Computed values

According to PBE+D3(BJ), a sheet of V2TaAsS6 (space group #8) (1-layer) (remark: doubtful) has an ionization energy of 3.80 eV.
At the PBEsol level, a sheet of Pb4S3O shows an ionization energy of 3.96 eV.